DFT results

We ran RPBE on a regular Zn-O bond near the interface of amorphous HfO2 on amorphous InGaZn4O7 (1.9 Å into the amorphous InGaZn4O7 from interface 2, total charge 0, reaction: Zn-O + H2O → Zn-OH + H-O) (remark: one path at one site in one model; the top is that of the reactants' approach, before the bond breaks; not checked against measurements) and found that its apparent activation energy relative to the separated neutral site and gas-phase H₂O is 1.31 eV.